Simulation summary

Within SevenNet-0 (machine-learned potential), TaMoRuRh₅ in Pmm2 is found to have a formation energy from the elements of -0.4 eV/atom.
Cs₂NiBrCl₅ in I4mm ((001) in-plane biaxial strain of +2.4%) was studied in sX-LDA (remark: doubtful), where its directional harmonic mean hole mass ⟨1/mh*⟩⁻¹ equals 2.019 m₀.
Within PET-OMat-S (machine-learned potential), ScTiFe₂ in P4/mmm is found to have a frequency of the lowest Γ-point optical mode (negative values denote imaginary frequencies) of 133.8 cm⁻¹.
Ba₃SiAlSn₂ in Imm2 was studied in r2SCAN, where its density of states within about 0.2 eV of the Fermi energy equals 0.486 states/eV per atom, its shear modulus (VRH average) equals 22.22 GPa, its Young's modulus E in the Hill approximation equals 54.97 GPa, its polycrystalline Poisson's ratio ν (Hill average) equals 0.237, its polycrystalline longitudinal sound velocity equals 3.654 km/s and its polycrystalline shear wave velocity equals 2.146 km/s.
Li₂MoS₄ in Fd-3m was studied in PBEsol (remark: doubtful), where its average high-frequency dielectric constant equals 7.796 and its n∞ (orientational average) equals 2.792.
Ru₅CoNi₂ in I4/mmm (pressure: 8 GPa) was studied in PBEsol+DMFT, where its highest long-lived on-site d-electron moment in the paramagnetic (PM) phase equals 0.906 μ_B, its maximum instantaneous local moment of a d shell equals 1.671 μ_B and its quasiparticle mass renormalization equals 1.776.
Within LDA, SnPt₂S₂Se₄ in Cm (remark: doubtful: it relaxed to a cell whose proportions differ from the given one's by over 8%) is found to have a density of states within about 0.2 eV of the Fermi energy of 0.100 states/eV per atom.
Sn₂MnTe₄ in C2/m (two-up, one-down spin sequence) was studied in HSE06, where its computed band-gap energy equals 0.0 eV.